First-principles data

| crystal | space group | theory | volume-normalized absorption cross section of a small nanosphere in water (400–700 nm) [μm²/μm³] | volume-normalized absorption cross section of a small nanosphere in water (700–1350 nm) [μm²/μm³] |
|---|---|---|---|---|
| NpAl<sub>2</sub> | Fd-3m | r²SCAN | 13 | 3.6 |
| Pd<sub>6</sub>BP | R-3 | r²SCAN | 19 | 6.0 |